Computed values

With r2SCAN, we obtain for an In atom (with a share of the trapped electrons; neighbours O at 2.10, 2.13, 2.18 and 2.47 Å; H at 2.29 Å; nearest metal In at 3.18 Å; 1.85 Å from the defect) at an O vacancy holding one H (charge -1; as H on metal; the missing O was bonded to 4 In; nearest metals In at 1.9 Å, In at 1.9 Å, In at 2.2 Å, In at 2.7 Å and In at 3.9 Å) in amorphous phase of In-Ga-Zn-O with 4:1:1 cation stoichiometry (remark: such values missed their lab check, which had only other elements; a learned potential made the glass; it may ionize in a larger cell; metals trap two of the electrons, and in HSE06 such forms are almost never as stable as charge +1) a ¹¹⁵In nuclear quadrupole coupling constant (C_Q) of 262 MHz and a quadrupolar asymmetry parameter ηQ of 0.07.
Calculations on Cd adatom on a free-standing 1T-HfSe2 monolayer with a nearest-neighbour Se divacancy across the layer, one vacancy in the top and one in the bottom face (where it lands) with r2SCAN+rVV10 (remark: the spin state depends on the k-mesh) yield a Hirshfeld-partitioned spin magnetization on Cd of 0.00 μ_B and a total spin magnetic moment of 0.0 μ_B.
Calculations on an O atom (bonded to 1 Ga and 3 Zn; 3.85 Å from the defect) at an O vacancy (charge +2; the missing O was bonded to 1 Ga and 3 Zn; nearest metals Zn at 2.1 Å, Ga at 2.3 Å, Zn at 2.5 Å, Zn at 2.7 Å and Zn at 2.9 Å) in amorphous GaZnO_x (Ga/Zn = 1/2) with LAK on r2SCAN geometries (remark: such values missed their lab check; a learned potential made the glass; includes a lasting rearrangement of the glass; the sign means little, as η is near 1) yield a C_Q (e²qQ/h) of ¹⁷O of 2.87 MHz.
Calculations on the Y_Al–V_N complex in wurtzite AlN (P63mc, no. 186) (in its lowest form at each charge) with DD-r2SCAN (remark: not checked against measurements) yield a (+/0) level relative to the valence band maximum of 4.25 eV, a pressure derivative of the (+1/0) level position above the valence-band maximum of 4 meV/GPa and a rate of change with pressure of EC − ET for the (+1/0) level of 40 meV/GPa.
Calculations on CH3N on aluminum-terminated D0₂₃-structured ZrAl3(110) with rev-vdW-DF2 yield a total net Bader charge summed over the adsorbate atoms of -1.56 e, a work function change upon adsorption at one adsorbate per 1.47 nm² of -0.11 eV and a top harmonic vibrational frequency of the adsorbed species of 2932 cm⁻¹.
With RPBE on rescaled rev-vdW-DF2 geometries, we obtain for In in place of one Ta atom 0.6 Å below the N-terminated ε-TaN(10-11) surface (In relaxes off the site) (remark: the same calculation in rev-vdW-DF2 missed its lab check on pure metals) a substitutional incorporation energy (In source: gaseous InH3 minus 3/2 H2, Ta sink: crystalline Ta) of -0.61 eV.
With PBEsol, we obtain for substitutional H at the O site in an amorphous ZrO2 stack between TiN(001) electrodes with 5.2 extra O/nm² (1.9 Å from the electrode's outer plane at interface 1, at a site bonded to 1 Ti + 2 Zr, 8.6×10¹³ per cm²) (remark: one site in one model; includes a wider rearrangement of the stack; not checked against measurements) a defect formation energy for electrons exchanged with the electrode Fermi level, with respect to H2 and O2 molecules of 4.14 eV.
With r2SCAN, we obtain for a Zn atom (bonded to 4 O; 2.93 Å from the defect) at an O vacancy holding two H (charge +2; as one H on metal and a hydroxyl; the missing O was bonded to 1 In, 1 Ga and 1 Zn; nearest metals Ga at 2.1 Å, Zn at 2.2 Å, In at 2.7 Å, Ga at 2.8 Å and Zn at 3.1 Å) in amorphous phase of In-Ga-Zn-O with 1:4:1 cation stoichiometry (remark: not checked against measurements; a learned potential made the glass; without the cell's charged background, about 0.2 eV higher per unit of positive charge; with the core hole its sign may differ) a Zn 1s binding energy shift without final-state effects, relative to the Zn average in the defect-free film of 0.06 eV and a Zn 1s binding energy shift in the initial-state approximation, relative to the same atom without the defect of 0.01 eV.
With ωB97M-V/SMD//B3LYP-D4, we obtain for the TS1 structure on the aqueous-phase pathway for Si–O scission of Si(OSiH3)3-OH (a molecular model of SiO2) by the NH2O⁻ anion (3 further explicit waters, etchant at 1 mol/L, associative path; at this point: Si-O forms and H transfer) a WBI(Si–O_leaving) of 0.78, an IAO charge on the central Si atom of 1.88 e, a partial charge on the leaving oxygen from intrinsic atomic orbital analysis of -0.92 e and a Wiberg bond index of the forming Si–O bond of 0.18.
Calculations on SiF4(ads) → SiF3(ads) + F(ads) on Mo3Si(110) (Si termination, Si precoverage 14.8 nm⁻²) (1.35 nm² cell) with r2SCAN+rVV10//rev-vdW-DF2 (remark: not checked against measurements; the surface itself rearranges; the layer rearranges into a higher form than its reference, and a lower one may exist; an adsorbed state may be short-lived; the layer has a lower arrangement that the search missed) yield a reaction energy at infinite separation of the adsorbed species of -0.16 eV.
Calculations on the reaction Si-F + H2S → Si-SH + HF of one molecule with one Si-F bond in amorphous Si36F8O68 representing fluorosilicate glass (SiOF) with 7 at.% F (at one 1.58 Å bond picked as typical, with the attacked Si bonded to F at 1.58, O at 1.60, O at 1.62 and O at 1.62 Å, and the leaving F to 1 Si) with rev-vdW-DF2 on r2SCAN+rVV10 geometries (remark: the same calculation in r2SCAN+rVV10 missed its lab check on reaction energies; the glass is a bond-switching model) yield an overall reaction energy from the separated molecule and glass to the reacted glass and gaseous by-product (negative if exothermic) of 0.94 eV.
With G0W0@ωB97X-D3(BJ)//ωB97X-D3(BJ), we obtain for gaseous AlMeI (name: iodo(methyl)aluminium) (remark: not checked against measurements) a binding energy of occupied level 7 counted down from the HOMO, degenerate levels counted once of 13.5 eV, a binding energy of occupied level 8 counted down from the HOMO, degenerate levels counted once of 14.4 eV, a binding energy of occupied level 9 counted down from the HOMO, degenerate levels counted once of 21.0 eV and a binding energy of occupied level 10 counted down from the HOMO, degenerate levels counted once of 22.1 eV.